Simulation summary

Mg8Ga (space group I4/mmm), (001) slab, slab thickness = 6.6 Å
functional: DFT (r2SCAN)
mean distance to the nearest neighbour: 2.991 Å
distance between the film's outermost nuclei: 4.377 Å
shortest distance between two atoms: 2.812 Å

RuIn2 (space group P4/mmm)
functional: DFT (r2SCAN)
density of states within about 0.4 eV of the Fermi level: 0.446 states/eV per atom

Y4Ag3Zn (space group P4/mmm)
functional: HSE12s
density of states within about 0.4 eV of the Fermi level: 0.622 states/eV per atom

SrAl2Te4 (space group Cccm), neutral aluminum-on-tellurium antisite defect (Al_{Te}) (site 2 of 2), 28 atoms per supercell, pure elements as reference
functional: MACE-MPA-0 (machine-learned potential)
formation energy: 3.15 eV